Compound  Case  Functional  Remark  Harmonic frequency [cm^-1]
α-cristobalite SiO2(101) with 4.9 single silanols per nm²  band of the Si-H stretch of SiH bonded to two N and O (one mode per cell) at the reacting site after the step Hf-O-H* + SiH(NMe2)3 → Hf-O-SiH(NMe2)2* + HNMe2 (earlier: HfCl4 binds at O-H and loses Cl as HCl, then H2O replaces the grafted group's Cl with OH, releasing HCl (three times)), 1.6 nm² cell  rev-vdW-DF2  such values missed their lab check in r2SCAN+rVV10; the product may have lower forms  2158